DFT results

1. trigonal Cu2Pd2LaCa (No. 164): DFT (r2SCAN) B0 71 GPa
2. MgSn (Amm2): DFT (r2SCAN) minimum Mg–Sn interatomic distance 3.04 Å